DFT results

PBEsol + Landauer transport gives Si at the Σ5 (310)[001] symmetric tilt grain boundary in bcc Mo (substituting for Mo, 6.37 solute atoms per nm²) (remark: the same calculation in r2SCAN missed its lab check on pure metals' clean boundaries; the solute changed the boundary's structure) an excess specific resistance relative to the clean boundary of 0.515 fΩ m², a specific resistance (resistance × area) of 1.15 fΩ m², a mean electron reflectivity of 59.3 % and a ballistic Landauer conductance per unit area of 0.5150 ×10¹⁵ S/m².